LAK + Boltzmann transport with a constant relaxation time run on Nb₃B₃C (space group Cmcm), r2SCAN structure, axes c < a < b (remark: the same calculation in r2SCAN missed its lab check on Hall coefficients for a constant mean free path; so anisotropic that a polycrystal's value can lie far from the mean) finished: ordinary R_H at 295 K (H ∥ a, low-field limit, negative if electron-like) = -7.65 ×10⁻¹⁰ m³/C, ordinary Hall effect (OHE) coefficient in a weak b-axis magnetic field at 295 K (negative for electrons) = -2.64 ×10⁻¹⁰ m³/C, low-field ordinary Hall coefficient R_H at 295 K for B ∥ c = -5.54 ×10⁻¹⁰ m³/C, orientation-averaged normal Hall coefficient at 295 K (low field, negative for n-type conduction) = -5.28 ×10⁻¹⁰ m³/C
transition-state theory on HSE06-D3(BJ)//r2SCAN+rVV10 run on a-HfO₂ with an OH site density of 6.7 sites/nm², reaction APTES → C9H22NO3Si* + H* (by N-H scission; APTES = (3-aminopropyl)triethoxysilane), 1.19 nm² cell, gas at 10 Pa (remark: r2SCAN+rVV10 missed its lab check on sticking probabilities; a by-product's leaving isn't counted; a higher saddle may lie on the way; an unconfirmed saddle; one patch of a glass that a learned potential made; the product can fall back, so it assumes a further step that takes 1 s; with estimated vibrations) finished: log10 of the site-normalized net reaction rate in s⁻¹ at 150 °C, with competing channels neglected = -11.1, log10 of the site-normalized net reaction rate in s⁻¹ at 250 °C, with competing channels neglected = -9.0, log10 of the site-normalized net reaction rate in s⁻¹ at 350 °C, with competing channels neglected = -7.9, log10 of the site-normalized net reaction rate in s⁻¹ at 450 °C, with competing channels neglected = -8.9
PBEsol on HSE06 geometries run on wurtzite GaN (space group P6₃mc), pair made of a H interstitial defect and a N vacancy, charge +1, spin 1/2, about Cs symmetry, nucleus: N with 4 Ga at 1.90 to 1.95 Å, 4.76 Å from the atom with the most spin (remark: this charge is never the stable one) finished: a_iso(¹⁴N) = 9.09 MHz, dipolar hyperfine coupling T of ¹⁴N (A∥ = A_iso + 2T) = 1.35 MHz, ¹⁴N nuclear quadrupole coupling constant = 0.20 MHz, Voronoi atomic spin population ρ = 0.028 electrons
r2SCAN run on BN (space group F4̄3m), Cu incorporated on the B sublattice (remark: the spin is unsure) finished: on-site magnetic moment of Cu in the -1 charge state, integrated over the PAW sphere = 0.49 Bohr magnetons